formula & symmetry & functional & result \\
\hline
Rb6BaI8 & Fm-3m & r2SCAN+SOC & valence-band spin splitting 0.00 meV; linear-in-k valence-band spin-splitting parameter 0.00 eV Å; energy separation of the spin-split conduction bands 0.00 meV; spin-splitting strength α in the conduction band 0.00 eV Å \\
PbNbF7 & P2_1/m & r2SCAN+SOC & valence-band spin splitting 0.00 meV; linear-in-k valence-band spin-splitting parameter 0.00 eV Å; energy separation of the spin-split conduction bands 0.00 meV; spin-splitting strength α in the conduction band 0.00 eV Å \\
Zn2BeCl6 & C2/c & r2SCAN+SOC & valence-band spin splitting 0.00 meV; linear-in-k valence-band spin-splitting parameter 0.00 eV Å; energy separation of the spin-split conduction bands 0.00 meV; spin-splitting strength α in the conduction band 0.00 eV Å \\
BaIn2As2 & P21/m & r2SCAN+SOC & valence-band spin splitting 0.00 meV; linear-in-k valence-band spin-splitting parameter 0.00 eV Å; energy separation of the spin-split conduction bands 0.00 meV; spin-splitting strength α in the conduction band 0.00 eV Å \\
Y2HgO4 & C2/m & r2SCAN+SOC & valence-band spin splitting 0.00 meV; linear-in-k valence-band spin-splitting parameter 0.00 eV Å; energy separation of the spin-split conduction bands 0.00 meV; spin-splitting strength α in the conduction band 0.00 eV Å \\
Li2Cd2O3 & C2/m & r2SCAN+SOC & valence-band spin splitting 0.00 meV; linear-in-k valence-band spin-splitting parameter 0.00 eV Å; energy separation of the spin-split conduction bands 0.00 meV; spin-splitting strength α in the conduction band 0.00 eV Å \\
K2BaCdBr6 & R3 & r2SCAN+SOC & valence-band spin splitting 14 meV; linear-in-k valence-band spin-splitting parameter 0.13 eV Å; energy separation of the spin-split conduction bands 0.00 meV \\
K4HgSb2 & R-3m & r2SCAN+SOC & valence-band spin splitting 0.00 meV; linear-in-k valence-band spin-splitting parameter 0.00 eV Å; energy separation of the spin-split conduction bands 0.00 meV; spin-splitting strength α in the conduction band 0.00 eV Å \\
La3SbO7 & Cmcm & r2SCAN+SOC & valence-band spin splitting 0.00 meV; linear-in-k valence-band spin-splitting parameter 0.00 eV Å; energy separation of the spin-split conduction bands 0.00 meV; spin-splitting strength α in the conduction band 0.00 eV Å \\
Sr2AlO3Cl & P4/nmm & r2SCAN+SOC & valence-band spin splitting 0.00 meV; linear-in-k valence-band spin-splitting parameter 0.00 eV Å; energy separation of the spin-split conduction bands 0.00 meV; spin-splitting strength α in the conduction band 0.00 eV Å \\
La(BH4)3 & Fm-3c & r2SCAN+SOC & valence-band spin splitting 0.00 meV; linear-in-k valence-band spin-splitting parameter 0.00 eV Å; energy separation of the spin-split conduction bands 0.00 meV; spin-splitting strength α in the conduction band 0.00 eV Å \\
Ba3AlS4Br & Pnma & r2SCAN+SOC & valence-band spin splitting 0.00 meV; linear-in-k valence-band spin-splitting parameter 0.00 eV Å; energy separation of the spin-split conduction bands 0.00 meV; spin-splitting strength α in the conduction band 0.00 eV Å \\
K2Ag4S3 & C2/m & r2SCAN+SOC & valence-band spin splitting 0.00 meV; linear-in-k valence-band spin-splitting parameter 0.00 eV Å; energy separation of the spin-split conduction bands 0.00 meV; spin-splitting strength α in the conduction band 0.00 eV Å \\
C4H10Cl2N6O4Zn & P2_1/c & r2SCAN+SOC & valence-band spin splitting 0.00 meV; linear-in-k valence-band spin-splitting parameter 0.00 eV Å; energy separation of the spin-split conduction bands 0.00 meV; spin-splitting strength α in the conduction band 0.00 eV Å \\
RbPbBiBr6 & P-31c & r2SCAN+SOC & valence-band spin splitting 0.00 meV; linear-in-k valence-band spin-splitting parameter 0.00 eV Å; energy separation of the spin-split conduction bands 0.00 meV; spin-splitting strength α in the conduction band 0.00 eV Å \\
Cs5AgPoO2 & P4/mmm & r2SCAN+SOC & valence-band spin splitting 0.00 meV; linear-in-k valence-band spin-splitting parameter 0.00 eV Å; energy separation of the spin-split conduction bands 0.00 meV; spin-splitting strength α in the conduction band 0.00 eV Å \\
KAlGeO4 & P6_3 & r2SCAN+SOC & valence-band spin splitting 12 meV; energy separation of the spin-split conduction bands 0.00 meV \\
RbK3O(NO2)2 & Immm & r2SCAN+SOC & valence-band spin splitting 0.00 meV; linear-in-k valence-band spin-splitting parameter 0.00 eV Å; energy separation of the spin-split conduction bands 0.00 meV; spin-splitting strength α in the conduction band 0.00 eV Å \\
C8H14N2O9 & P2_1 & r2SCAN+SOC & valence-band spin splitting 0.00 meV; energy separation of the spin-split conduction bands 0.00 meV \\
CsLaCdO3 & P2_1/m & r2SCAN+SOC & valence-band spin splitting 0.00 meV; linear-in-k valence-band spin-splitting parameter 0.00 eV Å; energy separation of the spin-split conduction bands 0.00 meV; spin-splitting strength α in the conduction band 0.00 eV Å \\
barium calcium tungsten oxide (Ba2CaWO6) & R-3 & r2SCAN+SOC & valence-band spin splitting 0.00 meV; linear-in-k valence-band spin-splitting parameter 0.00 eV Å; energy separation of the spin-split conduction bands 0.00 meV; spin-splitting strength α in the conduction band 0.00 eV Å \\
lanthanum dititanate (La2Ti2O7) & P2_1 & r2SCAN+SOC & valence-band spin splitting 2 meV; energy separation of the spin-split conduction bands 0.00 meV \\
C16H20N2O8 & P-1 & r2SCAN+SOC & valence-band spin splitting 0.00 meV; linear-in-k valence-band spin-splitting parameter 0.00 eV Å; energy separation of the spin-split conduction bands 0.00 meV; spin-splitting strength α in the conduction band 0.00 eV Å \\
K2MgHf2Se6 & C2/m & r2SCAN+SOC & valence-band spin splitting 0.00 meV; linear-in-k valence-band spin-splitting parameter 0.00 eV Å; energy separation of the spin-split conduction bands 0.00 meV; spin-splitting strength α in the conduction band 0.00 eV Å \\